monoclinic CdAg4Ge2S7(010) slab (Cc, #9) by RPBE (remark: on (010), next to Ag and S) -> energy of H2's fragments side by side in RPBE 0.19 eV
orthorhombic CoTiSi (Pnma, #62) by r2SCAN, from the Fermi surface -> mean plasma frequency 1.64 eV